Q: What does r²SCAN + spin-orbit coupling give for C6H8CdClO3P [C2/c]?
A: The energy separation of the spin-split valence bands is 0.00 meV, the VB spin-splitting coefficient α is 0.00 eV Å, the conduction band spin-splitting energy is 0.00 meV and the conduction-band spin-splitting constant α is 0.00 eV Å.

Task: estimate the r²SCAN + spin-orbit coupling result for RbTlCdO2 [C2/m].
Answer: energy separation of the spin-split valence bands 0.00 meV, VB spin-splitting coefficient α 0.00 eV Å, conduction band spin-splitting energy 0.00 meV and conduction-band spin-splitting constant α 0.00 eV Å

Task: estimate the r²SCAN + spin-orbit coupling result for Mg5GeBr12 [C2/m].
Answer: energy separation of the spin-split valence bands 0.00 meV, VB spin-splitting coefficient α 0.00 eV Å, conduction band spin-splitting energy 0.00 meV and conduction-band spin-splitting constant α 0.00 eV Å

Task: estimate the r²SCAN + spin-orbit coupling result for HfP2S6 [P42/m].
Answer: energy separation of the spin-split valence bands 0.00 meV, VB spin-splitting coefficient α 0.00 eV Å, conduction band spin-splitting energy 0.00 meV and conduction-band spin-splitting constant α 0.00 eV Å